Crystal; System; Functional; Remark; XPS chemical shift of Co 2p3/2 from the substrate component [eV]
bare Co(0001) slab; "surface Co atom (bonded to 9 Co, and to C and O of the adsorbate; 0.1 Å above the adsorbate-free surface's top heavy atom) beside the adsorbed product of the step OMe* → H2C=O* + H* (earlier: OMe is adsorbed alone), coverage 1.19 per nm²"; RPBE ΔSCF on r2SCAN+rVV10 geometries; "the product may have lower forms; about the mean of a spin-split line"; -0.01